compound; case; functional; remark; defect–wall interaction energy, with attraction counted as positive [eV]; unsigned energy difference of the defect between the two domains [eV]
tetragonal PbTiO₃ with Al replacing Ti at a head-to-tail 90° (101) domain wall; charge -1, defect at (0.5, 0.5, 0.5) of the non-polar parent's cell, one defect per 89 Å² of wall; LDA on r²SCAN+rVV10 geometries; "not checked against measurements; the periodic cell distorts the wall's potential step; uncorrected for its images' field, which can attract the wall"; 0.116; 0.006
Ta_Zr at the 180° domain wall on (010) in polar orthorhombic ZrO₂ (space group Pca2_1); with the tetragonal pattern reversed and the polar layers in register, which is locally Pbca, charge +1, defect at (0, 0, 0) of the non-polar parent's cell, one defect per 54 Å² of wall; PBEsol on r²SCAN+rVV10 geometries; "not checked against measurements; uncorrected for its images' field, which can attract the wall"; -0.005; 0.000
Sc_Al–Sc_Al complex at the 180° (213̄0) DW in wurtzite-phase AlN; an IDB* with a kink every 2½ cells, whose step moves those kinks, charge 0, defect at (0.333, 0.667, 0) and (-0.667, -0.333, 0) of the non-polar parent's cell, one defect per 82 Å² of wall; r²SCAN+rVV10; not checked against measurements; 0.051; 0.000
Hf in place of Al at the 180° domain wall on (21-30) in wurtzite AlN; an IDB* with a kink every 2½ cells, whose step moves those kinks, charge +1, one defect per 123 Å² of wall; r²SCAN+rVV10; "not checked against measurements; uncorrected for its images' field, which can attract the wall"; 0.039; 0.000